First-principles data

CaSr3Cl4F4 [P4mm] by derived from HSE06, and from the study of self-trapping (r2SCAN, with the carrier's self-interaction removed), with any spin-orbit correction → calculated band gap, with any spin-orbit shift, less the depth of the self-trapped hole's level 4.04 eV
Pb3Na6P4S16 [R3m] by derived from HSE06, and from the study of self-trapping (r2SCAN, with the carrier's self-interaction removed), with any spin-orbit correction → calculated band gap, with any spin-orbit shift, less the depth of the self-trapped hole's level 1.84 eV
Nb2Ba4O9 [P321] by derived from HSE06, and from the study of self-trapping (r2SCAN, with the carrier's self-interaction removed), with any spin-orbit correction → calculated band gap, with any spin-orbit shift, less the depth of the self-trapped hole's level 2.94 eV
wolframite-type WMgO4 by derived from HSE06, and from the study of self-trapping (r2SCAN, with the carrier's self-interaction removed), with any spin-orbit correction → calculated band gap, with any spin-orbit shift, less the depth of the self-trapped hole's level 3.04 eV